Calculated properties

1. single Ir atom adsorbed on Si(111) with a monolayer of H (one atop each top-layer Si atom): transition-state theory on rev-vdW-DF2 (remark: the same calculation in r2SCAN+rVV10 missed its lab check on barriers; the search for paths was incomplete; a saddle lies slightly off the traced path; it lies within the top layers, so is no ordinary adatom; the prefactor is assumed, and may be tenfold off) Γ_hop per path in the easiest direction at 25 °C 7.8e-05 s⁻¹, Γ_hop per path in the easiest direction at 100 °C 0.24 s⁻¹, Γ_hop per path in the easiest direction at 250 °C 2500 s⁻¹, Γ_hop per path in the easiest direction at 400 °C 460000 s⁻¹
2. α-AlF3(01-12), 5c site, reaction Al* + 3 F* + SiCl4(g) → Al vacancy + AlF2Cl(g) + SiFCl3(g) at a top Al atom (originally bonded to 5 F), 1.92 nm² supercell: ωB97M-V//r²SCAN+rVV10 (remark: r2SCAN+rVV10 missed its lab check on which materials etch) overall reaction energy per atom removed 5.15 eV
3. amorphous oxide with a metal composition of In:Ga:Zn = 1:2:1, O atom (bonded to 1 In, 2 Ga and 1 Zn; 3.30 Å from the defect) at interstitial H (charge -1; as a hydroxyl; nearest metals Ga at 2.5 Å, Ga at 2.6 Å, Ga at 2.9 Å, Ga at 3.0 Å and Zn at 3.2 Å): r²SCAN (remark: not checked against measurements; a learned potential made the glass; metals trap two of the electrons, and in HSE06 such forms are almost never as stable as charge +1; without the cell's charged background, about 0.2 eV higher per unit of positive charge; with the core hole its sign may differ) initial-state ΔBE(O 1s) vs. the O mean in the defect-free film 0.07 eV, defect-induced initial-state shift in the O 1s binding energy of the same atom 0.08 eV
4. α-quartz SiO2 [P3221], interstitial F next to interstitial H, net spin 1 μB at charge -1 and 0 μB at charge -2: r²SCAN + one-dimensional multiphonon theory with HSE06 coupling (remark: one charge is never the lowest (negative U); the pair isn't bound at some charges; the repulsion is overstated; such values missed their lab check badly, and real capture can be far faster) σn(T = 300 K) for direct multiphonon capture of an electron at a defect of charge -1 3.6e-18 cm²
5. zincblende gallium arsenide [#216], H interstitial neighboring a N-for-As substitution (H_{i}–N_{As}), charge +1, C3v symmetry, local vibrational mode: the 2nd highest of 4, a bend or wag of H across its bond to N, 2-fold degenerate: RPBE at r²SCAN's lattice ω_harm (64-site cell, 1 k-point) 867 cm⁻¹
6. amorphous InGaZnO4 of low density (5.24 g/cm³), Ga atom (bonded to 4 O; 3.72 Å from the defect) at an O vacancy (charge +2; the missing O was bonded to 2 In and 2 Zn; nearest metals In at 2.4 Å, Zn at 2.4 Å, Zn at 2.5 Å, In at 2.7 Å and Ga at 3.4 Å): HSE06 on r²SCAN geometries (remark: such values missed their lab check; a learned potential made the glass) ⁷¹Ga NMR quadrupolar coupling parameter C_Q 23.7 MHz
7. amorphous In-Zn oxide (In:Zn = 1:2), O atom (bonded to 2 In and 2 Zn; 3.57 Å from the defect) at an O vacancy (charge 0; the missing O was bonded to 2 In and 2 Zn; nearest metals In at 1.5 Å, Zn at 1.9 Å, In at 2.6 Å, Zn at 3.0 Å and Zn at 3.0 Å): HSE06 on r²SCAN geometries (remark: such values missed their lab check; a learned potential made the glass) C_Q (e²qQ/h) of ¹⁷O -2.73 MHz
8. β-silicon nitride, vacancy on the Si sublattice (V_{Si}), charge 0, spin 1, about Cs symmetry, nucleus: Si with 4 N at 1.70 to 1.74 Å, 1.7 Å from the atom with the most spin, mean of 2 alike: HSE (remark: the isotropic part lacks core polarization) isotropic hyperfine constant a(²⁹Si) 16.0 MHz, axial spin-dipolar term b of the ²⁹Si A-tensor (A∥ = a_iso + 2b) -0.44 MHz
9. m-HfO2(-111), initially bare, θ(HBr) = 5.3 nm⁻², 1.31 nm² supercell: r²SCAN+rVV10 (remark: a rebuilt layer, which a real surface needn't reach; from a provisional projection) average Br–Hf ICOHP of added Br bonded to 1 Hf -3.78 eV, average Br–Hf ICOBI of added Br atoms coordinated to 1 Hf 0.66
10. Ru(dmpd)2 adsorbed on Ru(0001), dmpd: 2,4-dimethylpentadienyl: rev-vdW-DF2 (remark: this method missed its lab check) adsorption energy E_ads (negative = bound) -1.11 eV, ΔEf (vs. Ru(s), CH4(g), H2(g)) 12.92 eV
11. Cl atom elimination from TiCl2(NH3) upon gas-phase electron capture to leave the TiCl(NH3)⁻ anion: PBE0-D3(BJ)//ωB97X-D3(BJ) (remark: not checked against measurements) thermodynamic threshold energy at 0 K 4.47 eV
12. MgO [Fm-3m], Sn on Mg's site next to a vacancy of Mg, in the lowest form on its migration path: r²SCAN (remark: not checked against measurements) V_rel (q = 0) 6.3 Å3